DFT results

SrFe2As2 (I4/mmm), (101) surface, 11.3 Å film by DFT-LDA (remark: doubtful) => electronic density of states near the Fermi level (within about 0.2 eV) 1.133 states/eV per atom